DFT results

Formula, Symmetry, Theory, Remark, Result
LiAgIn2S4, "I-4, tetragonal", PET-MAD-S 1.6 (machine-learned potential), -, elastic tensor component C44 22.89 GPa; Poisson's ratio (Voigt–Reuss–Hill average) 0.351; v_L (polycrystal) 4.004 km s⁻¹; transverse elastic wave velocity in the polycrystal 1.917 km s⁻¹; Debye temperature from elastic constants 223.4 K
SnHg2Cd2S5, "Imm2, orthorhombic", DFT-LDA, doubtful: it includes the strain energy of another functional's geometry, E_form -0.4 eV/atom